{"formula": "O3 S1", "sg": "No. 14", "case": "selenium dopant on an oxygen site (site 2 of 3), sublattice concentration 1/24", "xc": "r2SCAN+D3(BJ)", "substitution energy E_sub [eV]": 3.20}
{"formula": "CoIn6Bi2 intermetallic", "sg": "No. 189", "case": "(10-10) face, film 13.8 angstroms in thickness", "xc": "HSE", "work function Φ [eV]": 4.25}
{"formula": "SrMnNiAs2", "sg": "I-4m2", "case": "(100) surface, 6.0 Å film", "xc": "DFT-LDA", "DOS near EF (about ±0.2 eV) [states/eV per atom]": 0.675, "spin polarization near the Fermi level [%]": -16.40, "max. atomic spin moment ms [Bohr magnetons]": 2.981}
{"formula": "KCuTe (potassium copper telluride)", "sg": "No. 187", "xc": "HSE", "calculated min. direct gap [eV]": 1.616, "hole effective mass mh* harmonically averaged over directions [m_e]": 0.290}
{"formula": "SrCaNb2O6 (strontium calcium niobium oxide)", "sg": "No. 121", "case": "(1 0 0) face, film 8.4 angstroms in thickness", "xc": "HSE", "DOS near EF (about ±0.2 eV) [states/eV per atom]": 0.315}
{"formula": "Al2 P1 Sb1", "sg": "No. 8", "case": "silicon dopant on an aluminum site (site 6 of 6), sublattice concentration 1/18", "xc": "r²SCAN", "cell parameter a [Å]": 13.55, "b lattice parameter [Å]": 4.119, "c-axis lattice parameter [Å]": 11.59, "avg. dopant–NN distance (4 neighbors) [Å]": 2.436, "volume change per atom [%]": -0.947}
{"formula": "Li3Ba2TaN4 (lithium barium tantalum nitride)", "sg": "No. 15", "case": "(0 0 1) face, film 14.4 angstroms in thickness", "xc": "HSE", "calculated band gap [eV]": 2.34}
{"formula": "Ge3 Si1", "sg": "No. 59", "case": "neutral silicon vacancy, 32-atom supercell", "xc": "r²SCAN", "mean outward relaxation of the nearest neighbours around the defect [Å]": -0.184, "maximum atomic displacement in the host lattice [Å]": 0.230}
{"formula": "SnNi2S3 (tin nickel sulfide)", "sg": "No. 164", "xc": "r²SCAN", "remark": "doubtful", "average volume per atom [Å^3/atom]": 17.4}
{"formula": "CsCdVCl6 (cesium cadmium vanadium chloride)", "sg": "No. 149", "case": "neutral interstitial hydrogen, 27-atom supercell", "xc": "GGA-PBEsol", "cell spin magnetic moment [Bohr magnetons]": 7, "max. atomic spin moment ms [Bohr magnetons]": 2.045}
{"formula": "Y2AlCo3 intermetallic", "sg": "No. 166", "xc": "DFT-LDA", "DOS near EF (about ±0.4 eV) [states/eV per atom]": 1.148}
{"formula": "VNi2Al intermetallic", "sg": "No. 225", "case": "tin dopant on an aluminum site, sublattice concentration 1/8", "xc": "r²SCAN", "substitution energy E_sub [eV]": 1.12}
{"formula": "Pd4SeS7", "sg": "P3m1", "xc": "PBEsol+DMFT", "largest lasting magnetic moment of any d shell in the paramagnetic regime [Bohr magnetons]": 0.046, "max. d-shell μ_inst [Bohr magnetons]": 1.005, "quasiparticle mass renormalisation": 1.041}
{"formula": "BaAu2GaSi", "sg": "P4/nmm", "xc": "GGA-PBEsol", "DOS near EF (about ±0.2 eV) [states/eV per atom]": 0.449, "Hill-averaged shear modulus GH [GPa]": 35.20, "isotropic Young's modulus in the Voigt–Reuss–Hill (VRH) scheme [GPa]": 92.87, "stiffness matrix element C11 [GPa]": 138.9, "stiffness matrix element C12 [GPa]": 48.65, "stiffness matrix element C13 [GPa]": 67.55}
{"formula": "Ti3Ir2Si3 (titanium iridium silicide)", "sg": "No. 63", "case": "ruthenium dopant on an iridium site, sublattice concentration 1/12", "xc": "HSE", "remark": "doubtful: it includes the strain energy of another functional's geometry", "substitution energy E_sub [eV]": 0.50}
{"formula": "Re2 S1 Te3", "sg": "No. 2", "xc": "PET-OMAD-S+D3(BJ) (machine-learned potential)", "Hill-averaged shear modulus GH [GPa]": 41.00, "isotropic Young's modulus in the Voigt–Reuss–Hill (VRH) scheme [GPa]": 102.8, "Poisson's ratio (Voigt–Reuss–Hill average)": 0.254}
{"formula": "MgHfO3 (magnesium hafnium oxide)", "sg": "No. 148", "case": "(10-11) face, film 8.7 angstroms in thickness", "xc": "r2SCAN+D3(BJ)", "calculated min. direct gap [eV]": 4.395}
{"formula": "TiPd2 intermetallic", "sg": "No. 139", "case": "arsenic dopant on a palladium site, sublattice concentration 1/18", "xc": "HSE", "substitution energy E_sub [eV]": -0.69}
{"formula": "Ag6 Ge1 O8 S1", "sg": "No. 141", "xc": "HSE", "calculated HOMO-LUMO energy gap ΔEHL [eV]": 0.800}
{"formula": "MgZn7O8 (magnesium zinc oxide)", "sg": "No. 121", "case": "phosphorus dopant on an oxygen site (next to 4 Zn), sublattice concentration 1/16", "xc": "GGA-PBEsol", "calculated HOMO-LUMO energy gap ΔEHL [eV]": 0.000}
{"formula": "Co4 Ge1 Si3", "sg": "No. 8", "xc": "M06-SX", "DOS near EF (about ±0.4 eV) [states/eV per atom]": 0.259}
{"formula": "Co3Ni", "sg": "P63/mmc", "case": "neutral Ni vacancy, 24-atom cell", "xc": "vdW-DF-cx", "DOS near EF (about ±0.4 eV) [states/eV per atom]": 0.950, "spin polarization near the Fermi level [%]": -55.90, "cell spin magnetic moment [Bohr magnetons]": 32.63, "max. atomic spin moment ms [Bohr magnetons]": 1.665}
{"formula": "Ti2As (titanium arsenide)", "sg": "No. 157", "xc": "HSE", "DOS near EF (about ±0.4 eV) [states/eV per atom]": 0.675}
{"formula": "Al1 In2 N1 P2", "sg": "No. 44", "case": "(0 1 0) face, film 3.9 angstroms in thickness", "xc": "DFT-LDA", "valence band maximum below the vacuum level [eV]": 4.67}